Computed values

| compound | space group | theory | hole mass (harmonic mean over directions) [m_e] |
|---|---|---|---|
| trigonal Hf2SnS2Se4 | P3m1 | r²SCAN+D3(BJ) | 0.294 |